[optB88-vdW//rev-vdW-DF2] the reaction Co(CO)3(NO)* → Co(CO)2(NO)* + CO* on Si-terminated CoSi2(111) precovered with 2.7 N(CH3)2 per nm², 1.12 nm² cell (remark: the same calculation in rev-vdW-DF2 missed its lab check on clean surfaces' barriers; DFT didn't follow the whole path): energy barrier for the surface reaction from the adsorbed initial state = 0.61 eV